Calculated properties

[r2SCAN+rVV10] m-Hf0.5Zr0.5O2 (011) slab in vacuum (P21/c, 8 cation layers), alternating planes of hafnium and zirconium, uptake of 1 HCl per 38 Å² cell on each face (remark: not checked against measurements; sensitive to the arrangement of H): effective coordination number (ECoN) of cation layer 7 from the higher-vacuum-level surface = 6.7, effective coordination number (ECoN) of cation layer 8 from the higher-vacuum-level surface = 5.9